{"formula": "tetragonal Th₄As₅S₃ (001) surface", "sg": "No. 99", "xc": "r2SCAN+rVV10", "surface formation energy [J/m2]": 0.77}
{"formula": "rhombohedral MoNb₄Ti₂Hf (011̄5) surface", "sg": "No. 166", "xc": "DFT (PBEsol)", "surface formation energy [J/m2]": 2.36}